DFT results

According to DFT (PBEsol), AlIn2P2Sb in Cm has a lowest q = 0 optical phonon frequency ν_opt (minus sign if imaginary) of 48.34 cm⁻¹, a lattice thermal conductivity (κxx + κyy + κzz)/3 at 300 K of 13.16 W/m·K and a mean κ_lat of the monoisotopic crystal at T = 300 K of 13.24 W/m·K.
At the DFT-LDA level, Cu2S3Sn in Imm2 shows a lowest q = 0 optical phonon frequency ν_opt (minus sign if imaginary) of 71.71 cm⁻¹.
According to DFT (PBEsol), CdCl6CsY in P312 (fixed CsYCdBr6 cell) has a lowest q = 0 optical phonon frequency ν_opt (minus sign if imaginary) of 19.52 cm⁻¹, an average ε∞ of 2.495, an orientationally averaged refractive index in the long-wavelength limit of 1.579 and a Δn (ne − no) of -0.119.
At the DFT (PBEsol) level, ordered Mg0.5Cd0.5SiAs2 in I-4 (ε_[110] = -1.2%, uniaxial) shows a lowest q = 0 optical phonon frequency ν_opt (minus sign if imaginary) of 54.51 cm⁻¹.
According to DFT (PBEsol), Co3Ru3TaW in P4mm has a lowest q = 0 optical phonon frequency ν_opt (minus sign if imaginary) of 123.1 cm⁻¹, an e-ph resistivity at 300 K (I ∥ ab) of 14.21 micro-ohm cm, a phonon-limited resistivity along the c axis at 300 K of 22.90 micro-ohm cm, an e-ph coupling constant of 0.331 and an electronic mean free path ℓ at 300 K of 6.531 nm.
At the PET-OMat-S (machine-learned potential) level, AlCoGe in P4/nmm ((110) in-plane biaxial strain of -1%) shows a lowest q = 0 optical phonon frequency ν_opt (minus sign if imaginary) of 134.6 cm⁻¹.
According to DFT-LDA, CuO in F-43m (+2.4% uniaxial strain along [110]) has a lowest q = 0 optical phonon frequency ν_opt (minus sign if imaginary) of 374.6 cm⁻¹.
According to SG4, InMgSc2 in P4/mmm has a lowest q = 0 optical phonon frequency ν_opt (minus sign if imaginary) of 137.9 cm⁻¹.
According to PET-MAD-S 1.6 (machine-learned potential), ordered InAs0.75Sb0.25 in Pmm2 has a lowest q = 0 optical phonon frequency ν_opt (minus sign if imaginary) of 44.18 cm⁻¹.
At the DFT (PBEsol) level, AlSc2Tl in Fm-3m shows a lowest q = 0 optical phonon frequency ν_opt (minus sign if imaginary) of 141.0 cm⁻¹.
According to r²SCAN+D3(BJ), AcAgOSe in P4/nmm (+1.5% biaxial strain parallel to (110), zero out-of-plane strain) has a lowest q = 0 optical phonon frequency ν_opt (minus sign if imaginary) of 39.12 cm⁻¹, an average ε∞ of 6.320 and an orientationally averaged refractive index in the long-wavelength limit of 2.514.
At the DFT (PBEsol) level, BaCl6In2Pb in R3 (fixed SrIn2PbCl6 cell) shows a lowest q = 0 optical phonon frequency ν_opt (minus sign if imaginary) of 31.47 cm⁻¹.
At the HSE06 hybrid DFT level, AgSr2 in Pnnm shows a lowest q = 0 optical phonon frequency ν_opt (minus sign if imaginary) of 40.16 cm⁻¹.
According to PET-MAD-S 1.6 (machine-learned potential), MoN3Sc in Ama2 has a lowest q = 0 optical phonon frequency ν_opt (minus sign if imaginary) of 103.1 cm⁻¹, a lattice thermal conductivity (κxx + κyy + κzz)/3 at 300 K of 7.543 W/m·K and a mean κ_lat of the monoisotopic crystal at T = 300 K of 7.607 W/m·K.
At the PET-MAD-S 1.6 (machine-learned potential) level, Ba2SSe3SnSr in Pm shows a lowest q = 0 optical phonon frequency ν_opt (minus sign if imaginary) of -28.52 cm⁻¹.
At the DFT (PBEsol) level, InN in F-43m ((001) in-plane biaxial strain of +0.8%) shows a lowest q = 0 optical phonon frequency ν_opt (minus sign if imaginary) of 441.9 cm⁻¹.